Simulation summary

Within DFT (r2SCAN), orthorhombic SrLaAuO$_{3}$ (Cmcm) (remark: elastically unstable) is found to have a C44 of -12.2 GPa, a C55 of 31.8 GPa and a C66 of 25.0 GPa.
Within r²SCAN+rVV10, monoclinic Cs$_{2}$MgBr$_{4}$ (P2$_{1}$/m) is found to have an electron effective mass of 0.37 mₑ.
monoclinic Rb$_{6}$AuH$_{3}$Cl$_{2}$ (C2/m) was studied in r²SCAN+rVV10, where its DOS effective mass m$_{d}$* of the conduction band equals 1.6 mₑ, its CB effective density of states at 300 K equals 5.1e+19 cm⁻³, its energy separation to the next conduction band equals 0.75 eV, its effective mass of a hole (m*$_{h}$) equals 5.4 mₑ, its valence-band density-of-states effective mass equals 6.6 mₑ and its effective density of states in the valence band at 300 K equals 4.2e+20 cm⁻³.
Within r²SCAN+rVV10, rhombohedral Ac$_{2}$SiI$_{2}$ (R$\bar{3}$m) is found to have a formation energy from the elements of -1.36 eV/atom.
Within DFT (r2SCAN), trigonal RbRuTeO$_{6}$ (P312) is found to have a size of the spin moment per ruthenium atom with spin-orbit interaction included of 1.52 μB.
Within DFT (r2SCAN), SmFe₂Ge₂ (I4/mmm) is found to have a K$_{0}$ of 111 GPa.
Within r²SCAN+rVV10, Ge2OF4 (Cc) is found to have a Ge–O nearest-neighbor distance of 1.69 Å and a Ge–F nearest-neighbor distance of 1.71 Å.
Within hybrid DFT (HSE06), hexagonal KAs$_{4}$O$_{6}$Br (P6/mmm) is found to have a theoretical minimum direct band gap of 4.60 eV and a theoretical band gap with SOC of 4.25 eV.
monoclinic CaCoC$_{2}$ (Cc) was studied in DFT (r2SCAN), where its Co atomic magnetic moment μ(Co) equals 1.03 μB.
Within r²SCAN+rVV10 shifted to the HSE06 gap, RbLi₂NbS₄ (I4̄2m) is found to have a RI (long-wavelength limit) of 2.22, an optical dielectric constant of 4.91, a refractive index n (λ = 589 nm) of 2.37, a birefringence in the long-wavelength limit of 0.026, a birefringence at 589 nm of 0.043 and a reciprocal dispersive power of 9.3.
Within r²SCAN+U+rVV10, VO(HPO4)·4H2O (P-1) is found to have an energy above the convex hull of 3 meV/atom and a calculated density of 2.34 g/cc.
Within DFT (r2SCAN), cubic MgWFe$_{4}$ (F$\bar{4}$3m) is found to have a bare intraband plasma frequency ħω_p of 3.19 eV, a first (lowest) plasmon energy of 19.73 eV, a solar absorptance of an opaque sample of 39 %, a T$_{vis}$ of a 10 nm film of 15 % and a ⟨ε$_{2}$^inter⟩ (800–2500 nm) of 46.
Within r²SCAN+rVV10 shifted to the HSE06 gap, AgC4N3 (Ima2) is found to have a refractive index at 589 nm for light polarized along a of 2.10, a refractive index n$_{b}$ at 589 nm of 1.70 and a refractive index n in the crystallographic c direction at λ = 589 nm of 1.98.
monoclinic Ti$_{5}$S$_{8}$ (Pm) was studied in r²SCAN+rVV10, where its formation energy from the elements equals -1.59 eV/atom.
Ca2Ni3Sn (R-3m) was studied in DFT (r2SCAN) (remark: metallic, and in good metals electrons carry most of the heat), where its κ$_{e}$ (Wiedemann–Franz, 300 K) equals 26 W m-1 K-1, its Pugh's ductility index (B/G) equals 2.40, its longitudinal acoustic velocity equals 4.82 km s⁻¹, its transverse acoustic velocity equals 2.50 km s⁻¹, its average elastic wave velocity v$_{m}$ equals 2.80 km s⁻¹, its Θ$_{D}$ equals 320 K and its κ$_{min}$ equals 0.81 W m-1 K-1.
Within DFT (r2SCAN), tetragonal ZrNi$_{9}$Sn$_{2}$ (P4/mmm) is found to have an interband contribution to ε$_{2}$ at 3 eV of 14 and an interband contribution to ε$_{2}$ at 5 eV of 7.5.
Within r²SCAN+rVV10, monoclinic Ca$_{2}$LaAgSe$_{4}$ (P2/m) is found to have a C11 of 87.1 GPa, a C12 of 34.4 GPa, a C13 of 45.0 GPa, a C22 of 99.0 GPa, a C23 of 39.9 GPa and a C33 of 92.4 GPa.
monoclinic La$_{6}$IrS$_{5}$ (C2/m) was studied in r²SCAN+rVV10, where its density of electronic states at ε$_{F}$ equals 0.61 per eV per atom.
triclinic KHg$_{2}$InF$_{8}$ (P$\bar{1}$) was studied in r²SCAN shifted to the HSE06 gap, where its RI (long-wavelength limit) equals 1.61, its optical dielectric constant equals 2.60, its refractive index n (λ = 589 nm) equals 1.63, its birefringence in the long-wavelength limit equals 0.073, its birefringence at 589 nm equals 0.078 and its reciprocal dispersive power equals 42.
cubic Sc$_{4}$Pd$_{7}$Ga$_{6}$ (Im$\bar{3}$m) was studied in DFT (r2SCAN), where its interband contribution to ε$_{2}$ at 0.5 eV equals 60, its interband contribution to ε$_{2}$ at 0.75 eV equals 58, its interband contribution to ε$_{2}$ at 1 eV equals 60, its interband contribution to ε$_{2}$ at 1.25 eV equals 43, its interband contribution to ε$_{2}$ at 1.5 eV equals 23 and its interband contribution to ε$_{2}$ at 2 eV equals 12.
tetragonal Li$_{2}$SrCoO$_{4}$ (I$\bar{4}$2m) was studied in r²SCAN+U, where its magnetic polarization J equals 0.62 T.
Within DFT (r2SCAN), hexagonal ordered Hf$_{0.25}$Ti$_{0.75}$ (P6$_{3}$/mmc) is found to have a reflectivity (450 nm) of 58 %, a reflectivity (550 nm) of 62 %, a reflectivity (633 nm) of 59 % and a reflectivity (650 nm) of 60 %.
Within DFT (r2SCAN), tetragonal ZrTi$_{2}$Ag (P4/mmm) is found to have a C11 of 159 GPa, a C12 of 24.1 GPa, a C13 of 81.9 GPa, a C33 of 124 GPa, a C44 of 71.5 GPa and a C66 of 30.1 GPa.
orthorhombic Ni$_{2}$MnIrO$_{8}$ (Cmmm) was studied in r²SCAN+U, where its average net Bader charge per Ni atom equals 1.48 e, its average net Bader charge per Mn atom equals 2.05 e, its average net Bader charge per Ir atom equals 2.33 e and its average net Bader charge per O atom equals -0.92 e.